DFT results

- reduced-density amorphous InGaZnO4 (ρ = 5.53 g cm⁻³), O atom (bonded to 2 In and 2 Zn; 2.23 Å from the defect) at an O vacancy (charge +2; the missing O was bonded to 2 In and 2 Zn; nearest metals In at 2.0 Å, Zn at 2.5 Å, In at 2.6 Å, Zn at 3.1 Å and Zn at 3.3 Å): LAK on r²SCAN geometries (remark: such values missed their lab check; a learned potential made the glass; includes a lasting rearrangement of the glass) quadrupole coupling C_Q of ¹⁷O -2.30 MHz